Simulation summary

At the DFT (PBEsol) level, Mg substituting for Ti in ZrTiC2 [R-3m] (1 in 7) shows an energy of substitution of 4.63 eV.
At the DFT (r2SCAN) level, Si_Al (next to 6 Al, 2 Cu and 4 Ni) in Al2CuNi [P2/m, monoclinic] (1 out of 16) shows a density of states within about 0.4 eV of the Fermi energy of 0.346 states/eV per atom.
According to SCAN, C3NbTaV [P-6, hexagonal] has a density of states within about 0.4 eV of the Fermi energy of 0.439 states/eV per atom.
At the revPBE+D3(BJ) level, Cl_S (site 2 of 3) in BiCu3S3 [P212121, orthorhombic] (1 out of 12) (remark: doubtful: it includes the strain energy of another functional's geometry) shows an energy of substitution of 0.41 eV.
At the vdW-DF2 level, the (001) surface of TiGeSi [C2/c] (10.8 Å film) shows a density of states within about 0.2 eV of the Fermi energy of 0.642 states/eV per atom.
At the DFT (LDA) level, the (11-20) surface of Y2ScInN4 [R3m] (5.0 Å film) shows a valence band maximum below the vacuum level of 3.52 eV.
At the PET-OMat-S (machine-learned potential) level, Se_P (next to 3 Ga and 1 In) in AsGa2InP2 [P3m1, trigonal] (1 out of 8) shows an energy of substitution of -0.08 eV.
According to AM05, tetragonal Si2W(1 1 0) surface [I4/mmm, tetragonal] (thickness t = 4.5 Å) (remark: doubtful: it includes the strain energy of another functional's geometry) has a specific surface energy of 2.52 J/m².
According to PBE+D3, neutral V_C (site 3 of 6) in C6Si5Sn [P3m1, trigonal] (48 atoms per supercell) (remark: doubtful: the moment doesn't fit the electron count, so bands are partly filled on this k-mesh) has a net μ_spin per cell of 1.124 Bohr magnetons and a maximum local spin moment of 0.185 Bohr magnetons.
Measurements on the (110) surface of AsGa (F-43m) find a surface energy of 0.87 J/m² ((110) face, fracture energy, fracture experiments). According to DFT (PBE), AsGa(1 1 0) surface (thickness t = 10.2 Å) has a specific surface energy of 0.57 J/m².
At the DFT (r2SCAN) level, Se_Bi in AsBBiIn [R3m, rhombohedral] (14.3% Se substitution) shows an a-axis lattice constant of 4.084 Å, a cell parameter along the c axis of 20.38 Å, a mean dopant–neighbour distance over the 3 closest atoms of 2.392 Å and a ΔV/V (per-atom volumes) of -0.844 %.
At the HSE06@PBE level, AlBN2(11-20) surface [R3m, rhombohedral] (thickness t = 4.3 Å) shows a valence band maximum below the vacuum level of 5.74 eV.